Task: estimate the DFT-PBE result for FeGe2Rh4Sn (#55).
Answer: formation energy -0.26 eV/atom